Computed values

Compound, Symmetry, Functional, V/N [Å^3/atom]
YZrTiN3, "P3m1, No. 156", PBEsol, 11.6